Simulation summary

DFT (LDA) run on tetragonal KCuTiN2 (space group P-4m2), (001) biaxial strain, ε = -0.5% finished: reciprocal of the direction-averaged inverse hole effective mass = 1.472 m_0
PBE+D3(BJ) run on monoclinic CdHgCl2Br2 (space group P21/m), +1.6% [010] uniaxial strain, lateral dimensions fixed (remark: doubtful) finished: reciprocal of the direction-averaged inverse hole effective mass = 1.269 m_0
DFT (r2SCAN) run on InNbC2 (space group P63mc) finished: reciprocal of the direction-averaged inverse hole effective mass = 0.638 m_0
LAK run on Hf3SnO8 (space group P2/m), at 3 GPa finished: reciprocal of the direction-averaged inverse hole effective mass = 1.795 m_0
DFT (PBEsol) run on SnGePCl, sheet, isotropic in-plane strain of +2.25% (remark: doubtful) finished: reciprocal of the direction-averaged inverse hole effective mass = 0.381 m_0
DFT (PBE) run on tetragonal GeHf5N8 (space group I-4) finished: reciprocal of the direction-averaged inverse hole effective mass = 1.631 m_0
MS2 run on hexagonal RbNaBeF4 (space group P63), in the unit cell of KNaBeF4 (remark: doubtful) finished: reciprocal of the direction-averaged inverse hole effective mass = 6.036 m_0
PW91 run on tetragonal Li4AsH (space group I41/a) finished: reciprocal of the direction-averaged inverse hole effective mass = 0.999 m_0
DFT (LDA) run on trigonal CdZnS2 (space group P3m1), (0001) biaxial strain, ε = -0.5% finished: reciprocal of the direction-averaged inverse hole effective mass = 0.398 m_0, ΔE vs. the undeformed cell = 0.496 meV per atom, avg. in-plane stress (+ = tension) = -0.632 GPa
DFT (PBEsol) run on InGaS2, sheet, isotropic in-plane strain of -0.5% (remark: doubtful) finished: reciprocal of the direction-averaged inverse hole effective mass = 2.417 m_0
RPBE run on rhombohedral MgBi2TiO6 (space group R3), (0001) biaxial strain, ε = -1.6% (remark: doubtful) finished: reciprocal of the direction-averaged inverse hole effective mass = 2.393 m_0
GLLB-SC run on monoclinic AsB3O6 (space group C2), +2% [001] uniaxial strain (remark: doubtful) finished: reciprocal of the direction-averaged inverse hole effective mass = 3.930 m_0
WC run on rhombohedral AlInN2 (space group R-3m) (remark: doubtful) finished: reciprocal of the direction-averaged inverse hole effective mass = 0.643 m_0
DFT (PBEsol) run on orthorhombic Zn5SSe3Te (space group Imm2), (001) biaxial strain, ε = -1.5% (remark: doubtful) finished: reciprocal of the direction-averaged inverse hole effective mass = 0.241 m_0
DFT (PBEsol) run on trigonal LiInS2 (space group P3m1) finished: reciprocal of the direction-averaged inverse hole effective mass = 0.795 m_0, G_VRH = 14.33 GPa, VRH-averaged elastic modulus E = 38.05 GPa, elastic modulus C11 = 69.80 GPa, elastic modulus C12 = 35.74 GPa
DFT (r2SCAN) run on Cd3ZnTe2Se2 (space group Amm2), -3.6% uniaxial strain along [001] finished: reciprocal of the direction-averaged inverse hole effective mass = 0.230 m_0, ΔE vs. the undeformed cell = 3.406 meV per atom, uniaxial stress (+ tensile, − compressive) = -0.890 GPa
mBJ run on tetragonal TiO2 (space group P42/nmc) (remark: doubtful) finished: reciprocal of the direction-averaged inverse hole effective mass = 1.545 m_0 [expt.: TiO2 (anatase, I41/amd): hole mass 0.8 m_e]
DFT (r2SCAN) run on orthorhombic LaHfNO2 (space group I212121) finished: reciprocal of the direction-averaged inverse hole effective mass = 1.158 m_0
DFT (PBEsol) run on anti-Ruddlesden–Popper Ba4As2O, (100) biaxial strain, ε = +0.8% finished: reciprocal of the direction-averaged inverse hole effective mass = 0.251 m_0, ΔE vs. the undeformed cell = 1.197 meV per atom, avg. in-plane stress (+ = tension) = 0.755 GPa
DFT (LDA) run on orthorhombic Pb2ScTaO6 (space group Pmm2) (remark: doubtful) finished: reciprocal of the direction-averaged inverse hole effective mass = 0.536 m_0
DFT (LDA) run on orthorhombic AlOCl (space group Pmmn) (remark: doubtful) finished: reciprocal of the direction-averaged inverse hole effective mass = 1.625 m_0
DFT (PBEsol) run on tetragonal Zr2PbSiO8 (space group I-4) (remark: doubtful) finished: reciprocal of the direction-averaged inverse hole effective mass = 2.667 m_0
DFT (LDA) run on orthorhombic In4GaP5 (space group Imm2), -3.6% [001] uniaxial strain finished: reciprocal of the direction-averaged inverse hole effective mass = 0.131 m_0
DFT (PBEsol) run on Mg2CdZnSe4 (space group Pm) finished: reciprocal of the direction-averaged inverse hole effective mass = 0.293 m_0, G_VRH = 17.33 GPa, VRH-averaged elastic modulus E = 46.82 GPa